First-principles data

We ran DFT-r2SCAN on KPtPb4 [Immm] and found that its r.m.s. velocity on the Fermi surface is 5.31 10⁵ m/s, its ω_p (E ∥ a) is 4.23 eV, its ω_p (E ∥ b) is 1.01 eV and its unscreened plasma frequency along c is 0.50 eV.

When Mn3Co4Sn [I4/mmm] is calculated with DFT-r2SCAN, the calculated electronic band gap is 0.00 eV.

When kyawthuite (BiSbO4) [C2/c] is calculated with r²SCAN's bands fitted to HSE06's (with spin-orbit coupling), the HSE06+SOC band gap of the bands used is 4.06 eV.

We ran DFT-r2SCAN on gallium niobate (GaNbO4) [C2/m, #12] and found that its κ_ph,a (300 K, r2SCAN BTE) is 7.65 W/(m·K), its b-axis κ_l at T = 300 K obtained by solving the BTE with the r²SCAN functional is 11.10 W/(m·K), its κ_L,c(300 K) from DFT (r2SCAN) + phonon BTE is 8.71 W/(m·K), its phonon MFP at 50% of cumulative κ_L at 300 K from the Boltzmann transport equation with r2SCAN is 54.2 nm, its κ_L (avg., isotopically pure, 300 K, r2SCAN-BTE) is 9.25 W/(m·K) and its four-phonon scattering rate of heat-carrying phonons normalized to their total rate at 300 K (Boltzmann equation, r2SCAN functional) is 5.7 %.

When calcite-type vanadium borate is calculated with derived from displacements and Berry phases for the dielectric response (r²SCAN+U), the wavenumber of the lowest infrared-active vibration is 249 cm⁻¹.

When La5O2NS4 [C2/m, #12] is calculated with HSE06+D3, the mean atomic volume is 21.1 A^3/atom.

When SrCa4O5 [C2/m] is calculated with a thermal average over PBEsol's bands (fitted to HSE06's), the HSE06 conductivity effective mass of electrons is 0.556 mₑ.

We ran DFT-r2SCAN on Ni5Ge [Cmmm, #65] and found that its largest local moment is 0.53 μ_B, its spontaneous magnetization is 0.38 T, its abs(P(E_F)) is 55 % and its energy by which FM order is favored over the best competing order is 15 meV per magnetic atom.